{"formula": "CaZrTiIr2", "sg": "I-4m2", "xc": "r²SCAN", "σ_abs/V for a small spherical nanoparticle in water at λ = 400–700 nm [μm²/μm³]": 14, "σ_abs/V for a small spherical nanoparticle in water at λ = 700–1350 nm [μm²/μm³]": 7.2}
{"formula": "tetragonal ordered Sr2Cd0.5Zn0.5", "sg": "P4/mmm, no. 123", "xc": "r²SCAN", "σ_abs/V for a small spherical nanoparticle in water at λ = 400–700 nm [μm²/μm³]": 54, "σ_abs/V for a small spherical nanoparticle in water at λ = 700–1350 nm [μm²/μm³]": 7.2}
{"formula": "cubic K4NaZn3F12", "sg": "Im-3m, no. 229", "xc": "r²SCAN", "σ_abs/V for a small spherical nanoparticle in water at λ = 400–700 nm [μm²/μm³]": 3.5, "σ_abs/V for a small spherical nanoparticle in water at λ = 700–1350 nm [μm²/μm³]": 2.9}
{"formula": "rhombohedral Sc3Ni7Ga2", "sg": "R-3m, no. 166", "xc": "r²SCAN", "σ_abs/V for a small spherical nanoparticle in water at λ = 400–700 nm [μm²/μm³]": 18, "σ_abs/V for a small spherical nanoparticle in water at λ = 700–1350 nm [μm²/μm³]": 3.8}
{"formula": "orthorhombic CuAu5Zn6", "sg": "Immm, no. 71", "xc": "r²SCAN", "σ_abs/V for a small spherical nanoparticle in water at λ = 400–700 nm [μm²/μm³]": 18, "σ_abs/V for a small spherical nanoparticle in water at λ = 700–1350 nm [μm²/μm³]": 1.2}
{"formula": "CoNi6Sn", "sg": "P-6m2", "xc": "r²SCAN", "σ_abs/V for a small spherical nanoparticle in water at λ = 400–700 nm [μm²/μm³]": 18, "σ_abs/V for a small spherical nanoparticle in water at λ = 700–1350 nm [μm²/μm³]": 3.7}
{"formula": "orthorhombic Mg3AgZn2", "sg": "Cmmm, no. 65", "xc": "r²SCAN", "σ_abs/V for a small spherical nanoparticle in water at λ = 400–700 nm [μm²/μm³]": 8.0, "σ_abs/V for a small spherical nanoparticle in water at λ = 700–1350 nm [μm²/μm³]": 1.6}
{"formula": "Sr2Pt4Ge3Si", "sg": "P-4m2", "xc": "r²SCAN", "σ_abs/V for a small spherical nanoparticle in water at λ = 400–700 nm [μm²/μm³]": 30, "σ_abs/V for a small spherical nanoparticle in water at λ = 700–1350 nm [μm²/μm³]": 4.9}